Within r²SCAN+rVV10, the removal of one surface atom as RuCl3(g) on Cl adsorbed on clean Ru(0001), coverage 4.0 nm⁻² (0.76 nm² cell) (remark: not checked against measurements; an upper bound) is found to have an energy cost of removal at the easiest site found, with any ligands abstracted from the surface of 9.63 eV. The removal of one surface atom as SiF(g) on Si0.5Ge0.5(100)-(2×1) with one H on each dimer atom, after exchanging 0.8 H per nm² for F (1.23 nm² cell) was studied in rev-vdW-DF2//r²SCAN+rVV10 (remark: not checked against measurements; an upper bound; one random arrangement of the alloy), where its energy cost of removal at the easiest site found, with any ligands abstracted from the surface equals 5.54 eV. The removal of one surface atom as IrF4(g) on F adsorbed on clean Ir(111), coverage 23.6 nm⁻² (0.76 nm² cell) was studied in rev-vdW-DF2//r²SCAN+rVV10 (remark: not checked against measurements; a rebuilt layer, which a real surface needn't reach; an upper bound), where its energy cost of removal at the easiest site found, with any ligands abstracted from the surface equals 0.88 eV. Within RPBE//r²SCAN+rVV10, the removal of one surface atom as NH3(g) on initially unpassivated TiN(100) with hydrogen adsorbed to an areal density of 5.6 atoms/nm² (0.71 nm² cell) (remark: not checked against measurements; a rebuilt layer, which a real surface needn't reach; an upper bound) is found to have an energy cost of removal at the easiest site found, with any ligands abstracted from the surface of 0.19 eV. Within RPBE//r²SCAN+rVV10, the removal of one surface atom as CF4(g) on F-covered diamond(100) at 15.8 F atoms/nm², starting from the clean (2×1) symmetric-dimer surface (1.01 nm² cell) (remark: not checked against measurements; an upper bound; r2SCAN+rVV10's magnetism here may be an artefact) is found to have an energy cost of removal at the easiest site found, with any ligands abstracted from the surface of 5.45 eV. Within rev-vdW-DF2//r²SCAN+rVV10, the removal of one surface atom as Ag(g) on Cl adsorbed on clean Ag(100), coverage 3.0 nm⁻² (1.33 nm² cell) (remark: not checked against measurements; an upper bound) is found to have an energy cost of removal at the easiest site found, with any ligands abstracted from the surface of 3.03 eV. Within RPBE//r²SCAN+rVV10, the removal of one surface atom as TaCl(g) on (100) face of cubic TaN carrying 10.4 adsorbed chlorine atoms per nm², with no adsorbates beforehand (0.77 nm² cell) (remark: not checked against measurements; a rebuilt layer, which a real surface needn't reach; an upper bound; r2SCAN+rVV10's magnetism here may be an artefact; the slab may be too thin; the starting surface has a lower form) is found to have an energy cost of removal at the easiest site found, with any ligands abstracted from the surface of 5.39 eV. The removal of one surface atom as GeI4(g) on Ge(111):H, one H on each top Ge atom, after substituting I for 7.2 H per nm² (1.25 nm² cell) was studied in RPBE//r²SCAN+rVV10 (remark: not checked against measurements; an upper bound), where its energy cost of removal at the easiest site found, with any ligands abstracted from the surface equals 1.12 eV.